Formula; Symmetry; System; Functional; Remark; Result
a free-standing (001) film of 6 cation layers cut from monoclinic (P21/c) ZrO2; -; 2×1 cell, bare, doped with 1 N for O and 1 F for O per 54 Å² cell, dopants in the middle layers; r2SCAN+rVV10; not checked against measurements; "average bond-vector change from doping in the 1-from-surface cation layer, both-face mean 0.01 Å; average bond-vector change from doping in the 2-from-surface cation layer, both-face mean 0.04 Å; average bond-vector change from doping in the 3-from-surface cation layer, both-face mean 0.09 Å"
the reaction Rh(CH2CHCH2)3* + O* → Rh(CH2CHCH2)2(CH2CHCH)* + OH* on Rh(111); -; -; RPBE//rev-vdW-DF2; this method puts whole depositions too far uphill; surface reaction energy ΔE, each adsorbate in its own cell -1.08 eV
ordered Ga0.5Al0.5Sb; P-4m2, #115; C_Ga, ordered phase of the alloy, optimal growth conditions for incorporation, chemical potentials of 0 eV (C) and -0.41 eV (Ga) relative to their elemental references; r2SCAN+rVV10 with HSE06 band edges; not checked against measurements; "formation energy in the 0 charge state with the Fermi level at the valence band maximum 4.16 eV; formation energy in the -1 charge state with the Fermi level at the valence band maximum 5.05 eV"
amorphous HfO2 with 6.7 OH per nm²; -; C atom (bonded to 3 H and N) of intact adsorbed MeNH2, coverage 0.84 per nm²; PBEsol ΔSCF on r2SCAN+rVV10 geometries; "not checked against measurements; one small patch, and a learned potential made the glass"; core-level C 1s binding-energy shift (relative to C bonded to 3 H and N in gaseous MeNH2) -0.91 eV
the reactant complex of the gas-phase ligand exchange NiCl2 + Al(C2H5)3 → Ni(C2H5)Cl + Al(C2H5)2Cl; -; triplet; ωB97X-D3(BJ); -; "S − S(separated reactants) at 298 K and 1 bar -139.3 J/(mol K); bond length d_Ni–Al of the additional bond between the two reacting species 2.52 Å; bond order (Mayer) of the additional Ni···Al bonding interaction between the reactants 0.27; Hirshfeld group charge Q of the atoms originating from the first reactant -0.28 e; summed atomic spin populations Σρ_spin of the reactant 1 fragment 1.05"
beta-gallium sesquioxide; -; Be_Ga, 1 × 10²⁰ cm⁻³ defects of charge +1 on tetrahedral gallium sites, RTA solution at 300 K, scattering by free electrons and holes ignored; HSE06 (partly with r2SCAN force constants) + T-matrix and Boltzmann transport; "the same calculation in r2SCAN missed its lab check on dopants that give free carriers; the defect's scattering is probably a little low"; "frequency at which the cumulative κ_L reaches 50% of its total 2.0 THz; Λ_ph at 50% cumulative κ_ph 72 nm"
aluminium antimonide; F-43m, #216; Al knock-on, PKA bonded to 4 Sb, 144-atom supercell, T = 0 K, recoil about 3° off [-1-1-1] and 68° from the direction to a bonded neighbor, impact parameter 2.3 Å with the Sb atom 4.6 Å ahead; r2SCAN molecular dynamics; "not checked against measurements; may depend on the cell's size, as an interstitial ended nearer an image of its vacancy; from the kinematics of one head-on collision with a free atom"; "kinematic threshold energy E_th of incident H ions for any lasting lattice damage 171 eV; kinematic threshold energy E_th of incident He ions for any lasting lattice damage 52.7 eV; kinematic threshold energy E_th of incident B ions for any lasting lattice damage 29.0 eV; kinematic threshold energy E_th of incident F ions for any lasting lattice damage 24.4 eV; kinematic threshold energy E_th of incident Ar ions for any lasting lattice damage 24.6 eV; kinematic threshold energy E_th of incident As ions for any lasting lattice damage 30.4 eV"
the reaction Al(Me-amd)I2* → Al(Me-amd)I* + I* on Al/Ir-terminated IrAl(110); -; Me-amd: N,N'-dimethylacetamidinate; rev-vdW-DF2; "this method missed its lab check; an adsorbate has partly split; the barrier may be too low, as DFT didn't follow the whole path"; forward activation barrier from the adsorbed reactant 0.07 eV
adsorbed NH3 on NiAl(110) (mixed Al/Ni termination, NH precoverage 6.4 nm⁻²); -; simulation cell of 0.94 nm² in the surface plane; optB88-vdW//rev-vdW-DF2; "the same calculation in rev-vdW-DF2 missed its lab check on clean surfaces; the surface itself rearranges"; "adsorption energy E_ads (negative = bound) -0.68 eV; change in E_ads with respect to the pristine surface (positive = less strongly bound) 0.20 eV"
Si-substituted Hf0.75Zr0.25O2 with the tetragonal P42/nmc structure and an Si cation fraction of 6.25%; -; zero stress, one Hf23Zr7Si2O64 special quasirandom structure (SQS); r2SCAN+rVV10; "not checked against measurements; the tetragonal cell is distorted, and is tetragonal only on average"; calculated band gap E_g (counting any defect levels) 4.80 eV
BN; F-43m; S on N's site next to a vacancy of N, in the lowest form on its migration path; GGA-PBEsol; "the pair may not be bound; not checked against measurements"; "relaxation volume (charge state +2, electron reservoir at the VBM) 8.4 Å^3; relaxation volume of the defect with charge +2, electron chemical potential at the CBM 9.2 Å^3"
gaseous GeMe3(NEtMe); -; name: (ethylmethylamino)trimethylgermane; binary-encounter-Bethe (BEB) theory on G0W0 levels//ωB97X-D3(BJ); this method missed its lab check; maximum total electron-impact ionization cross section 25.2 Å²